Computed values

When BaAu₂GaSi (P4/nmm) is calculated with MS-PBEl, the mean density of states in a window of roughly ±0.2 eV centred on E_F is 0.434 states/eV per atom.

We ran r2SCAN+SOC on a (001)-oriented surface of PtAu₅Cu₆ (Immm) (d_slab = 11.8 Å) and found that its calculated band gap E_g is 0.00 eV.

We ran PET-OMat-S (machine-learned potential) on Ag₂GeTe₃ (Cmc2₁) and found that its bulk elastic modulus is 39 GPa.

When W₂Si₃Ge (Amm2) is calculated with r²SCAN, the mean density of states in a window of roughly ±0.4 eV centred on E_F is 0.328 states/eV per atom.

When TbB12 (Fm-3m) is calculated with HISS (remark: doubtful: differences from other cells or methods may come from unequal k-meshes, smearings or other settings), the spin polarisation near the Fermi level is -66.57 %.

When Sr2Pd3ZnSi4 (C222) is calculated with r2SCAN+rVV10, the mean density of states in a window of roughly ±0.4 eV centred on E_F is 0.384 states/eV per atom.

We ran GGA-PBEsol on a (010)-oriented surface of Au₄Cu₂Zn₃ (C2/m) (d_slab = 7.6 Å) and found that its γ_surf is 1.36 J/m2.

When a neutral vacancy on the Au sublattice in Ba₂AuSb (P4/mmm) (supercell size: 32 atoms, reference: pure elements) is calculated with HSE (remark: doubtful: it includes the strain energy of another functional's geometry), the E_form is 0.63 eV.